Calculated properties

| crystal | system | method | result |
|---|---|---|---|
| (110)-oriented molybdenum with 1.2 × 10¹⁴ bromine atoms/cm² added to its bare surface | recoil ejection of Br from the surface, kick along the outward normal to the Br atom, which has 3 Br-Mo bonds to the surface and is outermost, 0.84 nm² cell at 0 K, one trajectory after a recoil of 4.379 eV | r2SCAN molecular dynamics | magnetization integrated over the atomic spheres of the Br at 16.61 fs 0.00 Bohr magnetons; magnetization integrated over the atomic spheres of the Br at 35.69 fs 0.00 Bohr magnetons; magnetization integrated over the atomic spheres of the Br at 54.23 fs 0.00 Bohr magnetons; magnetization integrated over the atomic spheres of the Br at 80.84 fs 0.00 Bohr magnetons; magnetization integrated over the atomic spheres of the Br at 113.35 fs 0.00 Bohr magnetons; magnetization integrated over the atomic spheres of the Br at 149.35 fs 0.00 Bohr magnetons |
| hydroxylated monoclinic HfO2(001), with 7.6 bridging OH per nm², then modified (OH replaced by Br: 0.9 per nm²) | recoil ejection of Br from the surface, kick along the outward normal to the Br atom, which has 1 Br-Hf bond to the surface and is outermost, 1.06 nm² cell at 0 K, one trajectory after a recoil of 5.766 eV | r2SCAN molecular dynamics | magnetization integrated over the atomic spheres of the Br at 14.8 fs 0.00 Bohr magnetons; magnetization integrated over the atomic spheres of the Br at 28.3 fs 0.00 Bohr magnetons; magnetization integrated over the atomic spheres of the Br at 43.3 fs 0.00 Bohr magnetons; magnetization integrated over the atomic spheres of the Br at 59.8 fs 0.00 Bohr magnetons; magnetization integrated over the atomic spheres of the Br at 77.8 fs 0.00 Bohr magnetons |